Calculated properties

Compound	Case	Functional	Remark	Result
normal near-interface C-C bond in model 4 of the polar-face SiO₂/4H-SiC stack	1.1 Å into the 4H-SiC from interface 1, the Si face, (0001), of 4H-SiC against SiO2, total charge 0, reaction: C-C + HCl → C-Cl + H-C	r2SCAN+rVV10	one path at one site in one model; the end is hardly a minimum; not checked against measurements	activation energy for the reverse reaction, Ea,r 0.01 eV; reaction energy ΔEr (EFS − EIS) 4.39 eV
Si(100)-(2×1) passivated with one Cl per dimer atom (two per dimer)	etch step (*Ge)2(*SiCl)SiCl + Cl(g) → (*Ge)2SiCl2 + *SiCl• (Cl• breaking the Si-Si dimer bond; Ge in place of two of the site's Si neighbours), A = 1.18 nm² per surface cell	r2SCAN+rVV10	this method missed its lab check on barriers; its electronic state is in doubt; other bonds change too; semilocal DFT tends to lower or remove radicals' barriers; the etchant has already bound at the start; the path was followed in a higher electronic state; the saddle covers only part of the step; the saddle may be that of another motion	backward reaction barrier 0.52 eV
regular Ge-O bond near the interface of GeO2 on Ge(001)	1.4 Å into the amorphous GeO2 from interface 1, total charge 0, reaction: Ge-O + HF → Ge-F + H-O	RPBE	one path at one site in one model; may include a change elsewhere in the stack; the bonds that change differ from those named; more than one step, with one saddle converged; not checked against measurements	activation energy for the reverse reaction, Ea,r 0.42 eV
GaN(0001), with three F for every four top Ga atoms	etch step *GaF + HF(g) → *GaF-F + H (on 1 N) (HF splitting its H-F bond), initial d(N–Ga) = 1.95, 1.95, 1.95, 1.97 Å at one N site, 1.05 nm² supercell	rev-vdW-DF2//r2SCAN+rVV10	not checked against measurements; a higher saddle may lie on the way; a lower path may exist; the polar slab has an unscreened field; the saddle covers only a later part of the step; the saddle covers only part of the step	backward reaction barrier 0.62 eV
α-cristobalite SiO₂(101) surface with 4.9 single silanols/nm²	etch step (*O)3Sn(OH) + HF(g) + H2O(g) → (*O)3SnF + H2O(g) + H2O(g) (HF replacing OH, with H2O as the proton's relay; Sn in place of the reacting Si atom), 1.63 nm² slab model	r2SCAN+rVV10	this method missed its lab check on barriers; a barrierless path may exist; a higher saddle may lie on the way; the saddle covers only a later part of the step; the saddle covers only part of the step	energy barrier for the back reaction from the adsorbed product complex 0.08 eV
threefold-coordinated Si atom bonded to two Ge and one Si close to the interface between a HfO₂/SiO₂ bilayer and Si₀.₇₅Ge₀.₂₅(001) epitaxially strained to Si	0.6 Å into the Si0.75Ge0.25 from interface 4, the lower (001) face of Si0.75Ge0.25 against SiO2, total charge +1, reaction: Si-H → bare Si + H in a nearby bond	HISS	one path at one site in one model; the same calculation in HSE06 missed its lab check	activation energy for the reverse reaction, Ea,r 0.83 eV
Ga dangling bond back-bonded to three N atoms near the interface of SiO₂ on the polar faces of Al₀.₂₅Ga₀.₇₅N	0.6 Å into the Al0.25Ga0.75N from interface 1, the metal face, (0001), of Al0.25Ga0.75N against SiO2, total charge 0, reaction: Ga• + H2O → Ga-OH + H	HSE06 hybrid DFT	one path at one site in one model; the released atom ends up bonded, not free; an end point may not be fully relaxed; may include a change elsewhere in the stack; the end is hardly a minimum; more than one step, with one saddle converged; the products have a lower arrangement; not checked against measurements	activation energy for the reverse reaction, Ea,r 0.03 eV
As dangling bond with one As, one Ga and one In back-bond near the Al₂O₃/As-terminated In₀.₅Ga₀.₅As(001) interface	1.3 Å into the In0.5Ga0.5As from interface 1, the upper As-terminated (001) face of In0.5Ga0.5As against Al2O3, total charge 0, reaction: As-H + HF → As-F + H2	HSE06 hybrid DFT	one path at one site in one model; an end point may not be fully relaxed; more than one step, with one saddle converged; not checked against measurements	activation energy for the reverse reaction, Ea,r 1.19 eV
O vacancy in the vicinity of the a-InGaZnO₄/a-SiO₂ interface	0.3 Å into the amorphous SiO2 from interface 1, total charge +2, reaction: H in the O vacancy + H on a nearby anion → the vacancy + H2	HSE06 hybrid DFT	one path at one site in one model; the H2 is bound to the site; the end is hardly a minimum; not checked against measurements	activation energy for the reverse reaction, Ea,r 0.00 eV; reaction energy ΔEr (EFS − EIS) 1.95 eV
near-interface O vacancy in Al₂O₃/Al₀.₂₅Ga₀.₇₅N(0001)	1.1 Å into the amorphous Al2O3 from interface 1, the Ga face, (0001), of Al0.25Ga0.75N against Al2O3, total charge +1, reaction: H in the O vacancy → the vacancy + H on a nearby anion	HSE06 hybrid DFT	one path at one site in one model; the products have a lower arrangement; not checked against measurements	activation energy for the reverse reaction, Ea,r 0.04 eV; reaction energy ΔEr (EFS − EIS) 2.26 eV
Si dangling bond (three Si back-bonds) near the interface of SiO₂ on Si₀.₇₅Ge₀.₂₅(001) coherently strained to Si	0.8 Å into the Si0.75Ge0.25 from interface 2, total charge 0, reaction: Si• + NH3 → Si-NH2 + H	LC-ωPBE	one path at one site in one model; the bonds that change differ from those named; the released atom ends up bonded, not free; the products have a lower arrangement; not checked against measurements	activation energy for the reverse reaction, Ea,r 0.96 eV; reaction energy ΔEr (EFS − EIS) 0.69 eV
a Si dangling bond (backed by three N) near the interface of Si3N4 on the polar faces of Al0.25Ga0.75N	5.1 Å into the amorphous Si3N4 from interface 2, the N face, (000-1), of Al0.25Ga0.75N against Si3N4, total charge 0, reaction: Si• + HF → Si-F + H	r2SCAN meta-GGA	one path at one site in one model; a higher saddle may be missing; more than one step, with one saddle converged; not checked against measurements	activation energy for the reverse reaction, Ea,r 0.56 eV